tetragonal V8MoWAl2 in I4/mmm by WC (remark: doubtful: it includes the strain energy of another functional's geometry) => mixing energy relative to V4MoAl and V4WAl in the P4/mmm structure 0.826 meV per atom